Computed values

Formula & Space group & System & Method & Result \\
\hline
Nb$_7$Ti(100) surface & I4/mmm & slab thickness = 9.2 Å & r²SCAN & mean nearest-neighbour distance 2.732 Å; vertical distance between the film's topmost and bottommost nuclei 6.837 Å; shortest nearest-neighbor distance 2.700 Å \\
B$_4$TaW$_2$(100) surface & Immm & slab thickness = 7.7 Å & r²SCAN & mean nearest-neighbour distance 2.027 Å; vertical distance between the film's topmost and bottommost nuclei 6.266 Å; shortest nearest-neighbor distance 1.790 Å \\
Ti2Si & P-62m & (10-10) surface, 17.7 Å film & r²SCAN & mean nearest-neighbour distance 2.568 Å; vertical distance between the film's topmost and bottommost nuclei 16.20 Å; shortest nearest-neighbor distance 2.478 Å \\
AgAuTa & - & (110)-oriented film, about 8 Å thick, with cadmium in place of the outermost silver & PBEsol & mean nearest-neighbour distance 2.826 Å; thickness d from the bottommost to the topmost atom 6.422 Å; nearest-neighbor distance between a substituted site and the rest of the film 2.893 Å \\